CdCuCsSeS (space group C2/m, No. 12)
functional: vdW-DF-cx+U
remark: doubtful: it includes the strain energy of another functional's geometry
enthalpy of mixing ΔH_mix from the Cmme end members CsCuCdSe2 and CsCuCdS2: 3.772 meV atom⁻¹